Simulation summary

- AsTeSe2 [P1]: HSE06 with spin-orbit coupling where it matters, averaged at 300 K, over all directions average effective mass of holes with the HSE06 hybrid functional 0.63 m₀
- PtHfSb [F-43m, #216]: r²SCAN+rVV10 magnetic moment per atom 0.0 Bohr magnetons per atom
- HfB₂O₅ [P2₁/c, #14]: DFT-r2SCAN calculated density 6.87 g/cc, formation energy with respect to competing phases -15 meV atom⁻¹, E_coh per atom 7.14 eV/atom
- CrUC₂ [Pnma, #62]: DFT-r2SCAN calculated density 11.12 g/cc, formation energy with respect to competing phases 15 meV atom⁻¹, E_coh per atom 6.25 eV/atom, Fermi-level density of states 0.42 per eV per atom
- Ni3GaTeSe [P63mc]: DFT-r2SCAN (remark: the magnetic order is undecided) magnetic moment per atom 0.0 Bohr magnetons per atom
- WAg₂Se₄(001) slab [I-42m, #121]: r²SCAN+rVV10 VBM depth below vacuum 5.4 eV
- InCuSeS [Pmm2, #25], temperature: 300: DFT-HSE06 HSE06 κ_ph(300 K) along the crystallographic c axis from the Peierls–Boltzmann equation 6.68 W/(m K)
- PdNiO₂ [Pmmm, #47], temperature: 300: r²SCAN+U four-phonon scattering fraction for heat-carrying modes at 300 K from the Boltzmann transport equation with r2SCAN+U 5.0 %, mean free path at which the normalized cumulative κ_ph reaches 0.5 at 300 K in r²SCAN+U BTE calculations 147.3 nm, r2SCAN+U isotope effect P = κ_pure/κ_nat − 1 on the lattice thermal conductivity at 300 K 13.9 %
- CuMnPt2O6 [Cmmm], temperature: 300: r²SCAN+U (remark: without scattering by spins) r2SCAN+U Boltzmann-transport lattice thermal conductivity κ_l along the highest-κ direction at 300 K 32.65 W/(m K), κ_l,avg (300 K, isotopically pure, BTE, r²SCAN+U) 23.12 W/(m K), r2SCAN+U phonon thermal conductivity in the a direction at 300 K from Boltzmann transport theory 21.12 W/(m K), r2SCAN+U phonon thermal conductivity in the b direction at 300 K from the Boltzmann transport equation 14.91 W/(m K), r²SCAN+U Boltzmann transport lattice thermal conductivity κ_lat along [001] at 300 K 32.65 W/(m K)
- VTe₃ [Cmcm, #63]: r²SCAN+rVV10 formation energy -0.2 eV/atom
- Lu₃Pb₂Li₃Te₈ [P2/m, #10]: r²SCAN+rVV10 calculated density 6.89 g/cc, formation energy with respect to competing phases 40 meV atom⁻¹, E_coh per atom 3.98 eV/atom
- Ga₂GeAs₂ [Imm2, #44]: evGW0 from r²SCAN evGW0 direct band gap 1.32 eV